SnGeSe2 [P21/c], neutral germanium antisite on the selenium site (next to 2 Ge and 1 Sn), 32 atoms per supercell, pure elements as reference
functional: DFT-HSE06
remark: doubtful: it includes the strain energy of another functional's geometry
energy of formation: 2.38 eV

Pd6YCa [P4/mmm], neutral missing palladium atom (next to 2 Ca, 8 Pd and 2 Y), 32 atoms per supercell, pure elements as reference
functional: DFT-r2SCAN
energy of formation: 1.25 eV

AlGaN2 [Pna21]
functional: LAK
calculated minimum direct energy gap: 4.052 eV

MgLiCl2Br [P21/m], (001)-oriented surface, slab thickness = 9.0 Å
functional: DFT-HSE06
ionization potential: 8.55 eV

erbium monosulfide [Fm-3m], erbium-site lanthanum, 1 out of 16
functional: DFT-PBEsol
remark: not the ground state
a: 5.497 Å
average distance from the impurity site to the 6 nearest atoms: 2.831 Å
ΔV/V (per-atom volumes): 1.789 %

RuV2 [P-3m1], (11-20)-oriented surface, slab thickness = 10.3 Å
functional: HSE12s
near-Fermi-level density of states (DOS, window half-width ≈ 0.2 eV): 0.773 states/eV per atom

Nb2TiZr2N5 [I4mm], (110)-oriented surface, slab thickness = 8.8 Å
functional: SevenNet-0 (machine-learned potential)
surface energy γ: 0.94 J/m^2

Ga3Pt4MnCa2 [P-4m2], neutral calcium antisite on the platinum site (site 2 of 3), 30 atoms per supercell, pure elements as reference
functional: DFT-HSE06
remark: doubtful: it includes the strain energy of another functional's geometry
energy of formation: 2.81 eV

Pb3SnS4 [R-3m], (10-10) surface, 3.6 Å film
functional: DFT-r2SCAN
calculated minimum direct energy gap: 1.125 eV

Ti8Zn [I4/mmm]
functional: PET-OMat-S (machine-learned potential)
formation energy from the elements: -0.03 eV per atom

W3Nb4 [R-3m]
functional: TASK
near-Fermi-level density of states (DOS, window half-width ≈ 0.2 eV): 0.741 states/eV per atom

In3S4 [I41/amd], indium-site vanadium (6-fold site), 1 out of 12
functional: DFT-r2SCAN
remark: doubtful: it includes the strain energy of another functional's geometry
substitutional energy: -1.72 eV